When lithium metazirconate (Cmcm) is calculated with r2SCAN, the density is 4.26 g/cm³, the energy above competing phases is 27 meV/atom and the cohesive energy is 5.83 eV/atom. Measurements on Li2ZrO3 (C2/c) find a density of 4150 kg/m³ (298 K, theoretical density).

When Y₃TaN₄ (C2/c) is calculated with r2SCAN, the volume is 13.2 Å³ per atom.

We ran r2SCAN on BaSrZrTi₂O₈ (C2) and found that its net magnetic moment is 0.00 μB per atom.

When a (110)-oriented surface of ZnAl₄SiAs₆ (I-42d) is calculated with r2SCAN, the ionization potential is 5.51 eV.